When Ga2BAlN3As (space group Pm, No. 6) is calculated with PBEsol+D3(BJ), the theoretical VBM–CBM gap is 0.16 eV. We ran HSE06 on IrSc2Mg (space group P4/mmm, No. 123) and found that its theoretical VBM–CBM gap is 0.00 eV. When Rb4Li2BiSb (space group Amm2) is calculated with HSEsol, the theoretical VBM–CBM gap is 1.08 eV. We ran HISS on Ba2TaSnO6 (space group P4/mmm) and found that its theoretical VBM–CBM gap is 0.00 eV. When Ag3FrS2 (space group P-3m1, No. 164) is calculated with r2SCAN, the theoretical VBM–CBM gap is 2.38 eV. We ran HSE06 on Ga2ScN3 (space group Imm2, No. 44) (on the lattice of ScIn2N3) and found that its theoretical VBM–CBM gap is 2.39 eV. When Zr4C2SbS (space group P-6m2, No. 187) is calculated with PBEsol, the theoretical VBM–CBM gap is 0.00 eV. When In3ScSe6 (space group R3, No. 146) (on the lattice of ScIn3S6) is calculated with LDA, the theoretical VBM–CBM gap is 0.83 eV. We ran AM05 on Sr2AlTaO6 (strontium aluminum tantalate) (space group P4/mmm, No. 123) and found that its theoretical VBM–CBM gap is 1.08 eV. We ran LDA on ordered Al0.25In0.75N (space group Pm-3m, No. 221) and found that its theoretical VBM–CBM gap is 0.67 eV. We ran HSE06 on Au2GeS3 (space group Cmc2_1, No. 36) and found that its theoretical VBM–CBM gap is 2.04 eV. When Ni4N (space group Pm-3m) (+2.4% biaxial strain in the (001) plane, other dimensions held) is calculated with MS-B86bl, the theoretical VBM–CBM gap is 0.00 eV. We ran HSE06 on HfPb2GeO8 (space group Cmm2) and found that its theoretical VBM–CBM gap is 1.78 eV. We ran HSE06 on ordered In0.5Al0.5P0.5Sb0.5 (space group P3m1, No. 156) and found that its theoretical VBM–CBM gap is 0.74 eV. When β-germanium nitride (space group P6_3/m, No. 176) (-2% biaxial strain in the (10-10) plane) is calculated with PBEsol, the theoretical VBM–CBM gap is 2.23 eV. When ScAuO2 (space group P63/mmc) is calculated with PBEsol, the theoretical VBM–CBM gap is 1.84 eV.